Simulation summary

monoclinic NaLa2TlTe4 in No. 10 by evGW@r2SCAN → calculated E_g (direct) 2.406 eV
Ga3AlPAs3 in P3m1, +2% biaxial strain in the (0001) plane by HSE06 hybrid DFT → lowest optical phonon frequency at Γ (imaginary shown as negative) 53.41 1/cm
Ag2CdO4 in I41/a by r2SCAN meta-GGA → average electron effective mass 2.50 m0
orthorhombic ordered AlAs0.75Sb0.25 in No. 25, at 6 GPa by r2SCAN meta-GGA → lowest optical phonon frequency at Γ (imaginary shown as negative) 65.99 1/cm, average lattice thermal conductivity at 300 K 48.18 W/m·K, lattice thermal conductivity (κ_xx + κ_yy + κ_zz)/3 at 300 K with one isotope per element 48.82 W/m·K